PbNi<sub>3</sub> [P6<sub>3</sub>/mmc] by MS-B86bl -> formation energy from the elements 0.15 eV per atom
ZrTaNb2N4 [Pmm2] by DFT-r2SCAN -> formation energy from the elements -1.43 eV per atom
Cs2TeBr4I2 [I4/mmm] by r2SCAN-L (remark: doubtful: it includes the strain energy of another functional's geometry) -> formation energy from the elements -1.23 eV per atom
VZnF<sub>6</sub> [P312] by DFT-PBEsol -> formation energy from the elements -2.61 eV per atom
PtAgKF<sub>6</sub> [P312] by PET-MAD-S 1.6+D3(BJ) (machine-learned potential) -> formation energy from the elements -1.89 eV per atom
Al3P2As [P-4m2] by AM05 (remark: doubtful: it includes the strain energy of another functional's geometry) -> formation energy from the elements -0.48 eV per atom
ScRbO<sub>2</sub> [I-42d] by N12 -> formation energy from the elements -2.62 eV per atom
Co<sub>4</sub>IrTi [F-43m] by MACE-MPA-0 (machine-learned potential) -> formation energy from the elements -0.23 eV per atom
Ir<sub>2</sub>CoTa [I-4m2] by r2SCAN+rVV10 (remark: doubtful: it includes the strain energy of another functional's geometry) -> formation energy from the elements -0.38 eV per atom
Cd<sub>6</sub>SeTe<sub>5</sub> [Pmm2] by DFT-r2SCAN -> formation energy from the elements -0.59 eV per atom
Ir<sub>3</sub>Te<sub>8</sub> [R-3] by DFT-r2SCAN (remark: doubtful: two programs disagree under PBEsol) -> formation energy from the elements -0.30 eV per atom
PtZrGe [P6<sub>3</sub>mc] by DFT (LDA) -> formation energy from the elements -1.02 eV per atom
GaCuPt<sub>2</sub> [P4/mmm] by AM05 -> formation energy from the elements -0.50 eV per atom
MoVSSe3 [P3m1] by LAK (remark: doubtful: it includes the strain energy of another functional's geometry) -> formation energy from the elements -0.75 eV per atom
cubic Laves phase ZrCr<sub>2</sub> by DFT-r2SCAN -> formation energy from the elements 0.18 eV per atom
GePtS<sub>2</sub>Se<sub>2</sub> [Imm2] by DFT-PBEsol -> formation energy from the elements -0.37 eV per atom